Calculated properties

Task: estimate the HSE06 hybrid DFT result for C2 Ta2 V1 in R3̄m.
Answer: density of states within about 0.2 eV of the Fermi energy 0.266 states/eV per atom

Task: estimate the HSE06 hybrid DFT result for Ge1 Ni1 Ti1 in P6̄m2.
Answer: computed band gap E_g 0.00 eV

Task: estimate the Stillinger-Weber (force field) result for Cd3 Se2 Te3 Zn2 in Imm2 (+1% equibiaxial strain in (010)).
Answer: frequency of the lowest Γ-point optical mode (negative values denote imaginary frequencies) 43.50 cm^-1

Q: What does DFT (PBEsol) give for Au2 Ca1 Ga4 Y1 in Amm2?
A: The Debye temperature Θ_D from the average sound velocity is 306.9 K.